Relaxed structures from a DFT study of the ligand transfer F* + BCl3 → Cl* + BFCl2, which hands Cl to a top Zr atom (originally bonded to 5 F and 3 O; already with 2 Cl in place of as many F) on fluorinated monoclinic ZrO2(-111), with 18.0 F per nm²

They can include metastable forms and reference structures, such as a clean host or a free molecule. Learned potentials proposed many of the starting structures, and made any amorphous part.

A slab (BCl5F46O48Zr36), relaxed in r2SCAN+rVV10 with the first 48 atoms held:
136
Lattice="11.9703 0 0 -4.9808 11.1149 0 0 0 27.5" pbc="T T F"
F 9.416 1.998 6.005
F 3.769 5.708 6.004
F -1.879 9.416 6
F 6.556 1.361 6.582
F 0.907 5.067 6.582
F 7.224 8.771 6.582
F 2.499 2.951 6.812
F 8.819 6.657 6.812
F 3.168 10.36 6.813
F -0.054 2.424 6.918
F 6.268 6.127 6.92
F 0.618 9.832 6.919
F 1.662 0.015 7.116
F 7.983 3.722 7.116
F 2.332 7.427 7.116
F 10.669 0.321 7.457
F 5.018 4.027 7.456
F -0.633 7.733 7.457
Zr 9.733 2.516 7.792
Zr 4.082 6.221 7.793
Zr -1.568 9.925 7.79
O 4.276 0.652 7.855
O -1.375 4.358 7.854
O 4.945 8.062 7.856
Zr 6.382 0.217 8.083
Zr 0.73 3.923 8.081
Zr 7.05 7.628 8.082
Zr 3.832 2.529 8.253
Zr -1.818 6.235 8.253
Zr 4.502 9.94 8.254
F 8.421 0.907 8.529
F 2.77 4.612 8.528
F -2.88 8.319 8.529
Zr 0.496 0.382 8.725
Zr 6.815 4.087 8.724
Zr 1.165 7.793 8.724
F 1.828 2.098 8.913
F 8.149 5.802 8.914
F 2.499 9.507 8.915
O 5.924 2.207 8.965
O 0.273 5.912 8.964
O 6.593 9.617 8.966
O -0.662 2.122 9.224
O 5.658 5.827 9.225
O 0.008 9.533 9.225
O 8.57 3.279 9.473
O 2.92 6.984 9.473
O -2.73 10.69 9.473
O 3.853 2.977 10.195
O -1.801 6.658 10.2
O 4.527 10.37 10.201
O 6.659 0.256 10.522
O 1.001 3.95 10.518
O 7.339 7.641 10.532
O 0.223 0.283 10.842
O 6.549 3.996 10.845
O 0.89 7.7 10.837
Zr 5.532 2.035 11.147
Zr -0.079 5.723 11.118
Zr 6.23 9.431 11.147
O 4.234 0.462 11.276
Zr -0.291 2.365 11.333
O -1.404 4.168 11.335
O 4.925 7.873 11.294
Zr 0.387 9.787 11.337
Zr 6.041 6.067 11.354
Zr 8.607 3.549 11.545
Zr 2.96 7.259 11.54
Zr -2.69 10.943 11.536
O 9.704 1.741 11.556
O 4.079 5.451 11.568
O -1.574 9.138 11.58
Zr 8.44 0.16 11.731
Zr 2.796 3.884 11.756
Zr -2.877 7.565 11.756
O 1.768 1.907 12.008
O 2.439 9.329 12.018
O 8.107 5.585 12.079
O 7.306 1.97 12.395
O 1.68 5.673 12.372
O -3.976 9.359 12.395
O 4.462 2.916 12.694
O -1.168 6.612 12.67
O 5.195 10.343 12.703
O -0.3 2.572 13.402
O 6.086 6.373 13.41
O 0.472 10.197 13.393
O 3.33 7.551 13.626
O 2.623 0.075 13.655
O 8.908 3.724 13.742
O 2.363 3.692 13.887
O -3.236 7.367 13.903
F 0.83 7.58 13.879
O 3.121 11.107 13.864
Zr 1.486 1.819 14.093
F 6.403 3.803 14.15
Zr 2.171 9.255 14.141
F 0.188 0.047 14.177
Zr 7.784 5.518 14.212
F -0.081 4.941 14.331
F 5.528 1.433 14.533
F 6.251 8.766 14.519
Zr 7.663 1.976 14.62
Zr -1.131 7.076 14.592
Zr 4.372 3.407 14.726
Zr 1.946 5.724 14.742
Zr -3.594 9.357 14.726
Zr 5.14 10.807 14.698
O -1.517 8.976 14.791
O 4.025 5.348 14.875
O 9.712 1.599 15.007
Zr 4.872 7.163 15.13
Zr -0.725 10.842 15.123
Zr -1.372 3.409 15.189
F 3.198 1.817 15.42
F -2.282 5.565 15.382
F 3.92 9.294 15.423
F 0.386 2.244 15.741
F 0.966 9.568 15.737
F 6.638 6.088 15.783
F 2.689 7.243 15.911
F 0.267 6.627 15.983
F -2.762 10.726 16.023
F 7.388 0.824 16.143
F 1.938 4.548 16.245
F 8.252 8.227 16.257
F 5.196 3.253 16.439
Cl 8.113 3.627 16.47
Cl 6.259 10.569 16.822
F 4.611 0.198 16.923
F 5.038 7.534 16.97
Cl -0.877 4 17.428
F -1.121 8.578 17.534
B -0.606 9.11 18.638
Cl 1.081 8.872 18.959
Cl -1.665 9.957 19.714
